Simulation summary

Q: What does optB88-vdW give for B2 NiAl in Pm-3m?
A: The density of states within about 0.2 eV of the Fermi level is 0.414 states/eV per atom.

Task: estimate the PBE+D3(BJ) result for a sheet of Sb2OTe2 in C2/m (2-layer).
Answer: ionization potential 4.5 eV